Q: What does DFT-r2SCAN give for a (112̄0)-oriented slab of calcium lanthanum silver germanide (Ca₂LaAg₂Ge₂) (thickness t ≈ 11 Å (ordered-cell indices), Au substitution at the outermost Ag sites)?
A: The work function φ is 3.3 eV.

Task: estimate the PBEsol+D3 result for a neutral hydrogen interstitial in ordered GaSe₀.₇₅S₀.₂₅ [Pmn2₁, #31] (supercell of 32 atoms).
Answer: calculated largest eigenvalue gap in the neighborhood of the Fermi level 0.692 eV and calculated HOMO-LUMO energy gap ΔE_HL 0.000 eV

Q: What does rVV10 give for a two-dimensional (2D) nanosheet of HfSeTe [Cm, #8] (1 ML)?
A: The work function φ is 4.9 eV.

Q: What does vdW-DF3-opt1 give for hafnium gallium nitride (Hf₂GaN) [R3m, #160] (remark: doubtful: it includes the strain energy of another functional's geometry)?
A: The enthalpy of formation is -1.2 eV atom⁻¹.

Q: What does MS0 give for a titanium dopant on a scandium site in scandium cadmium selenide (Sc₂CdSe₄) [I4₁/amd, #141] (1/8 substitution)?
A: The largest local magnetic moment (spin contribution) is 0.847 μ_B.

Q: What does DFT-PBEsol give for the Au-Ag-Cu-In compound Au₃Ag₂CuIn₂ [Cm, #8]?
A: The bulk modulus B is 110 GPa.

Q: What does DFT-PBEsol give for neutral carbon on the silicon site (site 2 of 2) in NbSi₄C₅ [I4̄m2, #119] (50-atom cell, chemical potentials of the pure elements)?
A: The E_form is 3.2 eV.

Task: estimate the r2SCAN+D3(BJ) result for a two-dimensional (2D) nanosheet of copper tin chloride (Cu₂SnCl₆) [R3, #146] (N = 2 layers).
Answer: cleaving energy 0.3 J m⁻²